First-principles data

* near-interfacial O_i defect in an a-ZrO2/a-Al2O3 stack, inside the amorphous Al2O3 film, 4.9 Å off interface 1, +2 state bonded to 2 aluminum and 1 oxygen, -2 state bonded to 4 aluminum: TASK (remark: one site in one model; one charge is only metastable; the glass itself may hold the carrier; the same calculation in HSE06 missed its lab check) thermodynamic transition level ε(+1/0) relative to the valence band maximum of amorphous ZrO2 -0.42 eV